Co(110) (Fm-3m) by r2SCAN -> E_surf 2.75 J/m2; vs lab value: Co (Fm-3m): mean surface energy = 1.95 J/m² (solid-vapour, near melting point)
Ba3HfO5 (Amm2) by r2SCAN -> shear modulus μ 54 GPa, elastic modulus (E) 139 GPa
Li2TbYTe4 (P2/m), (31-1) surface by r²SCAN+rVV10 (remark: 4f levels left out) -> E_vac − E_VBM 5.07 eV
Sc5Ir4Ga(201) (P4/m) by r2SCAN -> E_surf 1.85 J/m2